Computed values

Compound	Symmetry	Theory	Remark	Formation energy [eV atom⁻¹]
Ca3Sn2O7	I4/mmm	DFT-HSE06	doubtful: it includes the strain energy of another functional's geometry	-2.28
TiTa2	P63/mmc	PET-OMat-S (machine-learned potential)	-	0.24